Simulation summary

amorphous oxide with a metal composition of In:Ga:Zn = 2:2:1, Zn atom (bonded to 4 O; 2.32 Å from the defect) at interstitial H (charge +1; as a hydroxyl; nearest metals Zn at 2.3 Å, In at 2.5 Å, Zn at 2.6 Å, In at 2.6 Å and In at 2.8 Å) by r2SCAN (remark: not checked against measurements; a learned potential made the glass; without the cell's charged background, about 0.2 eV higher per unit of positive charge; with the core hole its sign may differ) → initial-state Zn 1s binding-energy shift (relative to its element's mean in the defect-free film) 0.06 eV, initial-state Zn 1s binding-energy shift (relative to the same atom without the defect) 0.17 eV
amorphous InGaZnO4 generated with a cooling rate of 270 K/ps, Zn atom (bonded to 4 O; 3.71 Å from the defect) at an O vacancy (charge 0; the missing O was bonded to 2 In and 1 Zn; nearest metals Zn at 1.7 Å, In at 1.8 Å, In at 2.3 Å, Ga at 3.2 Å and Ga at 3.2 Å) by r2SCAN (remark: not checked against measurements; a learned potential made the glass; with the core hole its sign may differ) → initial-state Zn 1s binding-energy shift (relative to its element's mean in the defect-free film) -0.13 eV, initial-state Zn 1s binding-energy shift (relative to the same atom without the defect) 0.06 eV
amorphous ternary oxide containing indium and zinc in a mole ratio of 1 to 3, Zn atom (bonded to 4 O; 3.90 Å from the defect) at interstitial H (charge -1; as H on metal; nearest metals Zn at 1.7 Å, Zn at 1.7 Å, In at 2.6 Å, Zn at 2.8 Å and Zn at 3.0 Å) by r2SCAN (remark: not checked against measurements; a learned potential made the glass; usually not the lowest form at this charge; includes a lasting rearrangement of the glass; without the cell's charged background, about 0.2 eV higher per unit of positive charge; with the core hole its sign may differ) → initial-state Zn 1s binding-energy shift (relative to its element's mean in the defect-free film) -0.25 eV, initial-state Zn 1s binding-energy shift (relative to the same atom without the defect) -0.12 eV
amorphous oxide with a metal composition of In:Ga:Zn = 2:1:1, Zn atom (bonded to 4 O; 3.78 Å from the defect) at an O vacancy (charge 0; the missing O was bonded to 1 In, 1 Ga and 2 Zn; nearest metals In at 1.5 Å, Ga at 1.8 Å, Zn at 1.8 Å, Zn at 2.8 Å and Ga at 3.7 Å) by r2SCAN (remark: not checked against measurements; a learned potential made the glass; with the core hole its sign may differ) → initial-state Zn 1s binding-energy shift (relative to its element's mean in the defect-free film) -0.15 eV, initial-state Zn 1s binding-energy shift (relative to the same atom without the defect) -0.13 eV